First-principles data

| Formula | Symmetry | Method | Volume per atom [Å³/atom] |
|---|---|---|---|
| trigonal CTi2 | P-3m1 | HSE06 | 13.1 |